Computed values

Within r²SCAN+rVV10, Cs3U3SnSe8 (R-3m) is found to have a d_NN(U–Se) of 2.86 Å, a d_NN(Sn–Se) of 3.00 Å and a d_NN(Cs–Se) of 3.58 Å.

Within r²SCAN, CaLa3Al8 (P3m1) is found to have a shortest Al–Al distance of 2.80 Å, a d_NN(La–Al) of 3.32 Å and a d_NN(Ca–Al) of 3.34 Å.

Within r²SCAN, Nb12VAl3 (Pmmm) is found to have a shortest Nb–Nb distance of 2.53 Å, a d_NN(Nb–V) of 2.86 Å and a d_NN(Nb–Al) of 2.89 Å.

Within r²SCAN, LiMgAuS2 (Pccm) is found to have a d_NN(Au–S) of 2.31 Å, a d_NN(Mg–S) of 2.50 Å and a d_NN(Li–S) of 2.66 Å.

CaMgF4 (P4/nbm) was studied in r²SCAN, where its d_NN(Mg–F) equals 1.92 Å and its d_NN(Ca–F) equals 2.34 Å.

Within r²SCAN, La2Au2Si3 (Cmcm) is found to have a shortest Si–Si distance of 2.35 Å, a d_NN(Au–Si) of 2.54 Å, a d_NN(La–Au) of 3.14 Å and a d_NN(La–Si) of 3.19 Å.

Within r²SCAN+rVV10, BaCuPuTe4 (P21/m) is found to have a d_NN(Cu–Te) of 2.52 Å, a d_NN(Pu–Te) of 3.11 Å and a d_NN(Ba–Te) of 3.42 Å.

Within r²SCAN+rVV10, C12H36AlCl3O6S6 (R-3) is found to have a d_NN(H–C) of 1.09 Å, a d_NN(O–S) of 1.55 Å, a d_NN(Al–O) of 1.89 Å and a d_NN(H–Cl) of 2.49 Å.

Within r²SCAN, TiRuP (Pnma) is found to have a d_NN(Ru–P) of 2.34 Å and a d_NN(Ti–P) of 2.63 Å.

SrLaZn4 (Pmmm) was studied in r²SCAN, where its shortest Zn–Zn distance equals 2.57 Å, its d_NN(La–Zn) equals 3.29 Å and its d_NN(Sr–Zn) equals 3.32 Å.

C8H5Cl2NO (P2_1/c) was studied in r²SCAN+rVV10, where its d_NN(H–N) equals 1.03 Å, its d_NN(C–H) equals 1.08 Å, its d_NN(C–O) equals 1.22 Å, its shortest C–C distance equals 1.38 Å and its d_NN(C–Cl) equals 1.78 Å.

Within r²SCAN, SrAg2Se2 (R-3m) is found to have a d_NN(Ag–Se) of 2.71 Å and a d_NN(Sr–Se) of 3.09 Å.

Within r²SCAN, Ca2Os2Ge2C (C2/m) is found to have a d_NN(Os–C) of 1.87 Å, a d_NN(Os–Ge) of 2.46 Å and a d_NN(Ca–C) of 2.70 Å.

Sr2Rh4GaGe3 (P-4m2) was studied in r²SCAN, where its d_NN(Rh–Ge) equals 2.48 Å, its d_NN(Rh–Ga) equals 2.51 Å and its d_NN(Sr–Rh) equals 3.26 Å.

Within r²SCAN+U, KPu2F8 (C2/m) is found to have a d_NN(Pu–F) of 2.30 Å and a d_NN(K–F) of 2.76 Å.

CuInZrSe3 (P2_1/m) was studied in r²SCAN, where its d_NN(Cu–Se) equals 2.42 Å, its d_NN(Zr–Se) equals 2.63 Å and its d_NN(In–Se) equals 3.23 Å.